Simulation summary

r2SCAN meta-GGA predicts that Ir₂Zr₃Er (Pmc2₁) has a volume of 21.1 Å³ per atom. r2SCAN meta-GGA predicts that Hf₄MgN₅ (C2/m) has a density of 11.83 g/cm³, an energy above competing phases of 33 meV/atom, a cohesive energy of 6.97 eV/atom and a states at Fermi level of 0.22 per eV per atom. r2SCAN meta-GGA predicts that Nb2Ru3Sn2 (R3m) has a volume of 17.5 Å³ per atom. r2SCAN meta-GGA predicts that BeFe₂Ti₃ (P4/mmm) (remark: 55% if the elements aren't told apart) has a share of the equilibrium shape on its main form of face of 34 %. r2SCAN meta-GGA predicts that In₃Mg₉Ba (C2/m) has a formation energy of -0.17 eV per atom. r2SCAN meta-GGA gives Nb6PtAu (Pm-3) a formation energy of -0.30 eV per atom. the study of adsorption in HSE06 (starting from r2SCAN's structures) predicts that a (001)-oriented surface of Ni₄ScP₃ (P4/mmm) has an adsorption energy of H by HSE06 of -0.03 eV. the study of adsorption in HSE06+D4 (starting from r2SCAN's structures) gives a (112)-oriented surface of AlZn₃Ti₄ (Pmmm) an adsorption energy of Cl by HSE06+D4 of -2.44 eV.